When a Sc₄MgPbRb₆S₁₂(0 2 1̄) slab (space group P1̄, triclinic) is calculated with r²SCAN, the surface formation energy is 0.3 J m⁻². We ran GGA-PBEsol on a Pd₃CoS(022̄1) slab (space group R3̄c, rhombohedral) and found that its surface formation energy is 1.3 J m⁻². We ran r²SCAN on a Mn₈Nb₃Zr(2 0 1̄) slab (space group Cm, monoclinic) and found that its surface formation energy is 2.3 J m⁻². When an AlPt₂Li(0 0 1) slab (space group I4/mmm, tetragonal) is calculated with r²SCAN, the surface formation energy is 1.7 J m⁻². We ran r²SCAN+rVV10 on an InLiI₄(1 0 1̄) slab (space group P2₁/c, monoclinic) and found that its surface formation energy is 0.2 J m⁻². We ran r²SCAN on a B₄C(1 1 2) slab (space group Cmc2₁, orthorhombic) (remark: may be polar) and found that its surface formation energy is 3.5 J m⁻². We ran r²SCAN on a HfScY₂La₃BaO₁₂(1 1̄ 2) slab (space group P1, triclinic) and found that its surface formation energy is 1.2 J m⁻². When the (110) surface of Na7LiCa8As8 (space group F-43m) is calculated with r²SCAN, the surface formation energy is 0.6 J m⁻². When a MnCoZn₄Ge₃Te₉(9 1 1̄) slab (space group Cm, monoclinic) is calculated with r²SCAN, the surface formation energy is 0.3 J m⁻². We ran r²SCAN on a ReTiCa₂O₆(1 1 0) slab (space group P1̄, triclinic) and found that its surface formation energy is 1.0 J m⁻². When the (0 1 1) facet of calcio-olivine (Ca₂SiO₄) is calculated with r²SCAN, the surface formation energy is 1.2 J m⁻². When a GaMnLi₂N₄(1 1 0) slab (space group I4̄, tetragonal) (NM calculation) is calculated with r²SCAN, the surface formation energy is 1.2 J m⁻². When a Li₂TaO₄H(0 0 1) slab (space group I4̄, tetragonal) is calculated with r²SCAN, the surface formation energy is 0.5 J m⁻². We ran r²SCAN on a B2 GaRu(2 1 0) slab and found that its surface formation energy is 2.2 J m⁻². When an AuAs₃(1 0 3) slab (space group I4̄2d, tetragonal) is calculated with r²SCAN+rVV10, the surface formation energy is 0.5 J m⁻². When the (110) surface of AlVO4 (space group I-4) is calculated with r²SCAN (remark: may be polar), the surface formation energy is 0.9 J m⁻². We ran r²SCAN on a TaHf₂InO₈(1 0 2) slab (space group I4̄2m, tetragonal) and found that its surface formation energy is 1.5 J m⁻². We ran r²SCAN on an AlGa₅Au₃(202̄1) slab (space group P3m1, trigonal) and found that its surface formation energy is 0.9 J m⁻². When an AuCsI₄O₁₂(1 1 1) slab (space group P1̄, triclinic) is calculated with r²SCAN (remark: perhaps lowered by a distortion), the surface formation energy is 0.3 J m⁻². We ran r²SCAN+rVV10 on a RuMnTc₃V₃(011̄2) slab (space group R3m, rhombohedral) and found that its surface formation energy is 3.6 J m⁻². We ran r²SCAN on a Mn₃Cr₂H₅(1 0 5) slab (space group I4/mmm, tetragonal) and found that its surface formation energy is 1.4 J m⁻². We ran r²SCAN+rVV10 on a SnHgK(0 1 0) slab (space group C2/m, monoclinic) and found that its surface formation energy is 0.5 J m⁻². When a Zr₃GaFe₂Mn₂Y₄Ca₄O₂₄(0 1 0) slab (space group Cc, monoclinic) is calculated with r²SCAN, the surface formation energy is 1.3 J m⁻². When the (10-1) surface of Ti2BC (space group C2/m) is calculated with r²SCAN, the surface formation energy is 2.8 J m⁻².